Calculated properties

HBr adsorbate on hexagonal La2O3(0001) bearing 10.0 OH per nm² from hydroxylation, coverage 0.83 per nm², intact by r²SCAN+rVV10 (remark: one of several forms of this termination; the surface is metastable, as it has a lower form; at best metastable, as a reacted form is lower in r2SCAN+rVV10) → shortest interfacial Br-La bond, adsorbate Br to substrate La 3.72 Å, largest Δd(Br-H) on adsorption 0.010 Å